Calculated properties

r2SCAN+rVV10 run on a free-standing (010) film of 6 cation layers cut from non-polar orthorhombic (Pbcn) Hf0.5Zr0.5O2, indexed on a 4.9 × 5.7 × 5.2 Å cell, Hf and Zr in alternate planes, with 2 H2O taken up on each face per 26 Å² cell (remark: this method missed its lab check; the bare film is only metastable; it may have no barrier to the lower form; only metastable) finished: energy of adsorption on the initially bare film, per H₂O (negative when energetically favoured) = -1.366 eV
r2SCAN+rVV10 run on a free-standing (011) film of 8 cation layers cut from polar orthorhombic (Pca21) HfO2, polar axis c, with 2 H2O taken up on each face and 1 × (H⁺ taken off on the positive face and H⁺ added on the negative face) per 37 Å² cell (remark: not checked against measurements; the bare film is only metastable) finished: total adsorption energy E_ads of H₂O per cell, referenced to the clean film (negative = exothermic) = -8.016 eV
r2SCAN+rVV10 run on a free-standing (101) film of 8 cation layers cut from polar orthorhombic (Pca21) ZrO2, polar axis c, at +1.5% biaxial strain, with 1 × (OH⁻ added on the positive face and H⁺ added on the negative face) per 38 Å² cell (remark: not checked against measurements; the bare film is only metastable) finished: energy of reaction of the pristine film with H₂O, per charge pair formed on its faces (negative if exothermic) = -3.051 eV